DFT (r2SCAN) predicts that H interstitial in amorphous In-W-O (In:W = 5:1) (EF at the CBM, referenced to ½H2) (remark: a learned potential made the glass; the activation energy is too high, to judge by measurements on In-Ga-Zn oxides) has a standard deviation over samples of the lowest formation energy plus long-range migration barrier (charge +1) of 0.11 eV.